Crystal  Symmetry  Case  Method  Result
WTi₃Si₄  Pmm2  -  BLYP  density of states N(E) averaged over approximately EF ± 0.2 eV 0.524 states/eV per atom
Li₃Ag₃PAs  P3m1  -0.5% axial strain in the [0001] direction  DFT-PBEsol  density of states N(E) averaged over approximately EF ± 0.2 eV 0.049 states/eV per atom; strain energy 0.146 meV/atom; tension-positive uniaxial stress -0.567 GPa
L12 NbRu₃  -  (001) biaxial strain, ε = -0.8%  PBE+D3(BJ)  density of states N(E) averaged over approximately EF ± 0.2 eV 1.091 states/eV per atom; avg. Fermi velocity vF 4.947 10⁵ m/s; strain energy 2.195 meV/atom; mean biaxial stress (tension positive) -3.236 GPa
Pt₃Hg  Pm3̄m  (111) biaxial strain, ε = +0.8%  DFT (r2SCAN)  density of states N(E) averaged over approximately EF ± 0.2 eV 0.946 states/eV per atom; avg. Fermi velocity vF 4.023 10⁵ m/s; strain energy 1.021 meV/atom; mean biaxial stress (tension positive) 1.240 GPa
PtNiGe2  Pmn21  +1.8% shear strain between [010] and [001]  DFT-PBEsol  density of states N(E) averaged over approximately EF ± 0.2 eV 0.299 states/eV per atom; strain energy 1.463 meV/atom; shear stress σs 1.771 GPa
HfCo₂Si  P4/mmm  +1% axial strain in the [110] direction  DFT-PBEsol  density of states N(E) averaged over approximately EF ± 0.2 eV 0.731 states/eV per atom; strain energy 0.759 meV/atom; tension-positive uniaxial stress 1.933 GPa
RuRhCo₂  Cmmm  (001) biaxial strain, ε = -0.8%  DFT-PBEsol  density of states N(E) averaged over approximately EF ± 0.2 eV 1.353 states/eV per atom; avg. Fermi velocity vF 3.577 10⁵ m/s; electron spin polarization in an energy window around EF 0.89 %; max. atomic spin moment ms 0.840 Bohr magnetons; strain energy 2.793 meV/atom; mean biaxial stress (tension positive) -4.589 GPa
CoPdGe2  P21  -2% biaxial strain in the (001) plane  DFT-PBEsol  density of states N(E) averaged over approximately EF ± 0.2 eV 0.506 states/eV per atom; strain energy 3.451 meV/atom; mean biaxial stress (tension positive) -1.936 GPa